Simulation summary

CaSb2F8 [C2/m], (20-1) surface, ending in F over F and 2 F, from the bulk band edges / hybrid DFT (HSE06) / EA: 2.77 eV
ordered In<sub>0.75</sub>Ga<sub>0.25</sub>P [P-43m, cubic], Ga–In antisite pair, charge: 0 / DFT (r2SCAN) / swap energy ΔE<sub>swap</sub> for two nearby atoms: -0.06 eV
johachidolite CaAlB<sub>3</sub>O<sub>7</sub>(010) surface, BO termination above 2 O, from the bulk band edges / hybrid DFT (HSE06) / ionization energy: 9.35 eV
Hg<sub>2</sub>CdS<sub>3</sub> [Cc, monoclinic], S interstitial migration, path: the easiest that leads in all three directions / r2SCAN+rVV10 on a learned potential's paths / migration energy for three-dimensional diffusion: 0.29 eV
Sc<sub>3</sub>IrGa<sub>3</sub>Ge<sub>2</sub>(10-10) surface [P-62m, hexagonal], Sc termination above Ge / DFT (r2SCAN) / change in distance of the outermost Sc atoms from the slab midplane on relaxation: -0.17 angstrom
full-Heusler Co<sub>2</sub>FeSi, dilute limit of Sb doping / DFT (r2SCAN) (remark: it replaces Si) / enthalpy of dissolution per solute atom at saturation: 1.42 eV / ΔV: 10.1 Å³ per solute atom
LaIrO<sub>3</sub>(100) surface [Pnma, orthorhombic], 2 O termination above La, from the bulk band edges / DFT (r2SCAN) / ionization energy: 3.86 eV
cubic yttrium sesquioxide, Al<sub>Y</sub>–Si<sub>Y</sub> center / hybrid DFT (HSE06) (remark: the host may rearrange around Al_Y–Si_Y(+3)) / complex binding energy ((Al<sub>Y</sub>–Si<sub>Y</sub>)<sup>+3</sup> from Al<sub>Y</sub><sup>+1</sup> + Si<sub>Y</sub><sup>+2</sup>, positive = bound): 0.68 eV